First-principles data

rocksalt NSc, (001) surface, 6.7-Å-thick slab by DFT-LDA (remark: doubtful: it includes the strain energy of another functional's geometry) -> surface energy per unit area 1.53 J/m^2
Al₂NP [R3̄m, rhombohedral], (112̄0) surface, 4.7-Å-thick slab by DFT-LDA (remark: doubtful: it includes the strain energy of another functional's geometry) -> surface energy per unit area 1.28 J/m^2